the reaction SiH3Cl* → SiH2Cl* + H* on Si-terminated Mo3Si(110) precovered with 17.7 F per nm², 1.35 nm² cell
functional: r2SCAN+rVV10//rev-vdW-DF2
remark: the same calculation in rev-vdW-DF2 missed its lab check on clean surfaces' barriers; the surface itself rearranges; the layer rearranges into a higher form than its reference, and a lower one may exist
activation barrier from the adsorbed reactant: 3.31 eV
reverse activation barrier from the separately adsorbed products: 1.54 eV
energy of the transition state relative to the gas-phase reactant: 3.03 eV

elementary step PCH₃* → CH₃* + P* on the Al/Cu-terminated θ-CuAl₂(101) surface
functional: rev-vdW-DF2
remark: this method missed its lab check
activation barrier from the adsorbed reactant: 1.11 eV

the reaction CCHCHC(C)C* → CCHCHCC* + C* on Ir(211) precovered with 3.7 O per nm², 1.09 nm² cell
functional: rev-vdW-DF2
remark: this method missed its lab check on clean surfaces' barriers; the layer rearranges into a higher form than its reference, and a lower one may exist
activation barrier from the adsorbed reactant: 1.40 eV
reverse activation barrier from the separately adsorbed products: 1.54 eV
energy of the transition state less that on the clean surface, both relative to the gas: 1.37 eV

the reaction MoI4* → MoI3* + I* on Si-terminated Mo5Si3(110)
functional: RPBE//rev-vdW-DF2
remark: it probably has a faster way to split; only an estimate, as no saddle converged
activation barrier from the adsorbed reactant: 0.61 eV
energy of the transition state relative to the gas-phase reactant: -1.12 eV

reaction MoH2Cp2* → MoH2(cyclo[CCHCHCHCH])(Cp)* + H* on Mo(110) precovered with 4.6 NH per nm², 1.75 nm² cell
functional: optB88-vdW//rev-vdW-DF2
remark: the same calculation in rev-vdW-DF2 missed its lab check on clean surfaces' barriers; an adsorbate's ring lies on the surface, and has nearly left its metal; the barrier may be too high, as the path starts above the reactants' lowest state
activation barrier from the adsorbed reactant: 1.32 eV

surface step Ru(p-cymene)(1,3-chd)* → Ru(cyclo[C(C(CH₃)₂)CHCHC(CH₃)CHCH])(1,3-chd)* + H* on CO-precovered Ru(0001) (5.7 CO nm⁻²), 1.59 nm² cell, chd: 1,3-cyclohexadiene, cymene: p-cymene
functional: r2SCAN+rVV10//rev-vdW-DF2
remark: the same calculation in rev-vdW-DF2 missed its lab check on clean surfaces' barriers
activation barrier from the adsorbed reactant: 0.55 eV
energy of the transition state less that on the clean surface, both relative to the gas: 0.07 eV

*RhH(CO)₄ → *Rh(CO)₄ + *H on CO*-precovered Rh(111), 7.9 CO* nm⁻², 1.01 nm² cell
functional: r2SCAN+rVV10//rev-vdW-DF2
remark: the same calculation in rev-vdW-DF2 missed its lab check on clean surfaces' barriers; a bond is so stretched that an adsorbate may be little more than its pieces; a ligand is bound by another atom than usual; a pose with a barely broken bond is lower; an adsorbed state may be short-lived; only an estimate, as no saddle converged; the slab's lower magnetic state isn't used
activation barrier from the adsorbed reactant: 0.13 eV

CH₃I(ads) → CH₃(ads) + I(ads) on tetragonal MoSi₂(110) (Mo/Si termination)
functional: optB88-vdW//rev-vdW-DF2
remark: the same calculation in rev-vdW-DF2 missed its lab check
activation barrier from the adsorbed reactant: 0.64 eV
energy of the transition state relative to the gas-phase reactant: -0.40 eV

elementary step CH₃C(CH₂)OH* + * → CH₃C(CH)OH* + H* on NiAl(100) with Al termination
functional: rev-vdW-DF2
remark: this method missed its lab check; further bonds break past the saddle
activation barrier from the adsorbed reactant: 1.45 eV
energy of the transition state relative to the gas-phase reactant: -0.84 eV

reaction Co(tmeda)Cl2* → CoCl2* + tmeda* on Si-terminated CoSi2(111) precovered with 8.1 Cl per nm², 1.49 nm² cell, tmeda: tetramethylethylenediamine
functional: optB88-vdW//rev-vdW-DF2
remark: the same calculation in rev-vdW-DF2 missed its lab check on clean surfaces' barriers; the surface itself rearranges; only an estimate, as no saddle converged
activation barrier from the adsorbed reactant: 2.28 eV
energy of the transition state relative to the gas-phase reactant: 1.14 eV

the reaction Al(CH3CH(CH2)CH3)3I* → Al(CH3CH(CH2)CH3)3* + I* on Al/Cu-terminated η2-CuAl(001) (axes b < c < a)
functional: RPBE//rev-vdW-DF2
activation barrier from the adsorbed reactant: 0.28 eV

surface reaction CH₃NH₂_ads → CH₃_ads + NH₂_ads at the Si/Ti-terminated (0001) surface of Ti₅Si₃
functional: r2SCAN+rVV10//rev-vdW-DF2
remark: the same calculation in rev-vdW-DF2 missed its lab check; run without spin, with rev-vdW-DF2's change with spin added; the program warned about an electronic state
activation barrier from the adsorbed reactant: 1.33 eV
energy of the transition state relative to the gas-phase reactant: -0.19 eV